First-principles data

With r²SCAN, we obtain for Hf<sub>5</sub>Zn<sub>4</sub>(109) in I4/mmm a work function of 4.30 eV. Calculations on Ni<sub>4</sub>VO<sub>4</sub>(BO<sub>3</sub>) in P2/m with HSE yield an elastic modulus E at the HSE06 level of 216 GPa, a HSE06 shear modulus G of 82 GPa, a bulk modulus calculated with the HSE06 hybrid functional of 188 GPa and an E<sub>max</sub> of 281 GPa. With r²SCAN, we obtain for ScAl<sub>3</sub>B<sub>4</sub>O<sub>12</sub> in C2 a heat of formation of -2.97 eV/atom. Calculations on SiO<sub>2</sub>(NO<sub>2</sub>)(NO<sub>3</sub>) in R-3m with HSE06+D3 yield a heat of formation of -0.93 eV/atom. Calculations on RhVS4 in P4122 with r2SCAN+rVV10 (remark: the magnetic order is undecided) yield a total magnetic moment per atom of 0.00 μB per atom. Calculations on CdZn<sub>2</sub>TeSe<sub>2</sub> in Cc with r2SCAN+rVV10 yield a bulk elastic modulus of 56 GPa. Calculations on MnOs<sub>2</sub>B in R3m with r²SCAN yield a mean atomic volume of 12.1 Å3/atom. Calculations on ZrSeF<sub>2</sub> in I4/mmm with r2SCAN+rVV10 yield a mass density of 5.12 g/cm^3, an energy above the lowest-energy combination of other phases of 138 meV per atom and a cohesive energy of 5.62 eV/atom.